Simulation summary

[r²SCAN+rVV10] bare InAs(110), surface In atom (bonded to 3 As, and to O of the adsorbate; 0.2 Å below the adsorbate-free surface's top heavy atom) beside the adsorbed product of the step H2O → OH* + H* (H2O dissociates at a bond to H), coverage 0.64 per nm² (remark: the product may have lower forms): length of the shortest indium–arsenic bond = 2.61 Å, length of the longest indium–arsenic bond = 2.76 Å, distance from surface In to the bonded O atom of the adsorbate = 2.01 Å